Computed values

Crystal & Symmetry & System & Functional & Remark & Result \\
\hline
stannite Cu$_2$CdSiTe$_4$ & - & iron at the copper position (Fe$_{\mathrm{Cu}}$), site fraction 1/8 & PBEsol+SOC & - & net spin magnetisation per cell 3.075 Bohr magnetons; largest local magnetic moment (spin contribution) 2.692 Bohr magnetons; largest magnitude of the atomic orbital moment μ$_L$ 0.122 Bohr magnetons \\
akimotoite (magnesium metasilicate) & R$\bar{3}$ & iron at the silicon position (Fe$_{\mathrm{Si}}$), Fe doping level: 7.14% & r2SCAN & doubtful: the run may have ended in a false, metastable or unconverged electronic or spin state & net spin magnetisation per cell 4 Bohr magnetons; largest local magnetic moment (spin contribution) 3.356 Bohr magnetons \\
CuCNS & P6$_3$mc & rhodium at the copper position (Rh$_{\mathrm{Cu}}$), Rh doping level: 5.56% & PBEsol+SOC & - & net spin magnetisation per cell 1.988 Bohr magnetons; largest local magnetic moment (spin contribution) 1.031 Bohr magnetons; largest magnitude of the atomic orbital moment μ$_L$ 0.196 Bohr magnetons \\
2H beta-gallium monoselenide & - & iron at the selenium position (Fe$_{\mathrm{Se}}$), site fraction 1/16 & rVV10 & doubtful & net spin magnetisation per cell 2.011 Bohr magnetons \\
copper(I) tetrathiophosphate (Cu$_3$PS$_4$) & Pmn2$_1$ & iron at the phosphorus position (Fe$_{\mathrm{P}}$), site fraction 1/4 & r2SCAN & - & net spin magnetisation per cell 3 Bohr magnetons; largest local magnetic moment (spin contribution) 3.259 Bohr magnetons \\
ordered Mg$_{0.5}$Hg$_{0.25}$Zn$_{0.25}$S & P3m1 & thallium at the mercury position (Tl$_{\mathrm{Hg}}$), site fraction 1/4 & HLE17 & doubtful: the moment doesn't fit the electron count, so bands are partly filled on this k-mesh & net spin magnetisation per cell 0.893 Bohr magnetons; largest local magnetic moment (spin contribution) 0.202 Bohr magnetons \\
delafossite CuInO2 & R-3m & Ir substituting for Cu, 1 in 13 & rMS-RPBEl & - & net spin magnetisation per cell 2.046 Bohr magnetons; largest local magnetic moment (spin contribution) 1.516 Bohr magnetons \\
Zr$_2$VTe$_6$ & - & neutral vacancy on the tellurium sublattice (v$_{\mathrm{Te}}$) (next to 3 Zr) in a sheet, supercell size: 27 atoms & LDA & doubtful & net spin magnetisation per cell 4.209 Bohr magnetons \\
orthorhombic SrSnO3 & Pnma & Bi substituting for Sn, 1 in 8 & PBEsol & - & net spin magnetisation per cell 0.926 Bohr magnetons; largest local magnetic moment (spin contribution) 0.129 Bohr magnetons \\
ordered W$_{0.5}$Mo$_{0.5}$S$_{0.25}$Te$_{1.75}$ & P3m1 & neutral vacancy on the tellurium sublattice (V$_{\mathrm{Te}}$) (site 6 of 7), supercell size: 36 atoms & r2SCAN & - & net spin magnetisation per cell 2.019 Bohr magnetons; largest local magnetic moment (spin contribution) 0.648 Bohr magnetons \\
βII-lithium iron orthosilicate & - & copper at the iron position (Cu$_{\mathrm{Fe}}$), site fraction 1/4 & r2SCAN+rVV10 & - & net spin magnetisation per cell 13 Bohr magnetons; largest local magnetic moment (spin contribution) 3.604 Bohr magnetons \\
KVCl$_6$ & F$\bar{4}$3m & neutral vacancy on the potassium sublattice (v$_{\mathrm{K}}$), supercell size: 32 atoms & LDA & doubtful & net spin magnetisation per cell 0.000 Bohr magnetons; largest local magnetic moment (spin contribution) 0.000 Bohr magnetons \\
Tl$_4$Br$_3$At & Cmmm & mercury at the thallium position (Hg$_{\mathrm{Tl}}$) (next to 2 At and 4 Br), site fraction 1/16 & r2SCAN+rVV10 & - & net spin magnetisation per cell 1 Bohr magnetons; largest local magnetic moment (spin contribution) 0.385 Bohr magnetons \\
MgZrIrCo & F$\bar{4}$3m & platinum at the cobalt position (Pt$_{\mathrm{Co}}$), site fraction 1/8 & PBEsol & doubtful & net spin magnetisation per cell 0.320 Bohr magnetons \\
Rb$_2$MnBr$_4$ & I4/mmm & cesium at the rubidium position (Cs$_{\mathrm{Rb}}$), site fraction 1/8 & r2SCAN & - & net spin magnetisation per cell 0.000 Bohr magnetons; largest local magnetic moment (spin contribution) 4.553 Bohr magnetons \\
hexagonal InGaO$_3$ & P6$_3$/mmc & palladium at the indium position (Pd$_{\mathrm{In}}$), site fraction 1/8 & TASK & - & net spin magnetisation per cell 1 Bohr magnetons; largest local magnetic moment (spin contribution) 0.632 Bohr magnetons \\
In6Ga2As7Sb & Cm & neutral Sb-on-In antisite (site 3 of 6), 48-atom cell & PBEsol & doubtful & net spin magnetisation per cell 0.338 Bohr magnetons; largest local magnetic moment (spin contribution) 0.030 Bohr magnetons \\
Cs$_2$NaLuAt$_6$ & Fm$\bar{3}$m & neutral vacancy on the astatine sublattice (V$_{\mathrm{At}}$), supercell size: 30 atoms & PBEsol & - & net spin magnetisation per cell 1 Bohr magnetons; largest local magnetic moment (spin contribution) 0.134 Bohr magnetons \\
Ba2RuFeO6 & Fm-3m & S substituting for O, 1 in 24 & TM & not the ground state; doubtful: the cells may be in different spin or electronic states, so their differences needn't come from the stated change & net spin magnetisation per cell 27.51 Bohr magnetons \\
wurtzite cadmium(II) selenide & - & palladium at the cadmium position (Pd$_{\mathrm{Cd}}$), site fraction 1/18 & TASK & - & net spin magnetisation per cell 2 Bohr magnetons; largest local magnetic moment (spin contribution) 0.935 Bohr magnetons \\
scandium oxide chloride (ScOCl) & - & tellurium at the chlorine position (Te$_{\mathrm{Cl}}$) in a sheet, site fraction 1/8 & mTASK & - & net spin magnetisation per cell 1 Bohr magnetons; largest local magnetic moment (spin contribution) 0.521 Bohr magnetons \\
M-type LuTaO4 & C2/c & Ru substituting for Lu, 1 in 4 & BLYP & - & net spin magnetisation per cell 1 Bohr magnetons; largest local magnetic moment (spin contribution) 0.828 Bohr magnetons \\
15R-carborundum & - & cadmium at the silicon position (Cd$_{\mathrm{Si}}$) (site 5 of 5), site fraction 1/35 & LDA & - & net spin magnetisation per cell 1.968 Bohr magnetons; largest local magnetic moment (spin contribution) 0.116 Bohr magnetons \\
Mg$_3$Cd$_2$ZnS$_6$ & P3m1 & neutral hydrogen interstitial defect (H$_{\mathrm{i}}$), supercell size: 48 atoms & GAM & doubtful: the moment doesn't fit the electron count, so bands are partly filled on this k-mesh & net spin magnetisation per cell 0.778 Bohr magnetons; largest local magnetic moment (spin contribution) 0.144 Bohr magnetons \\